DFT results

Ca2BiNbO6 in R3 | r2SCAN | mean atomic volume 14.0 Å³/atom
SrEr2Te4 in P2/m | r2SCAN+rVV10 | mean atomic volume 35.6 Å³/atom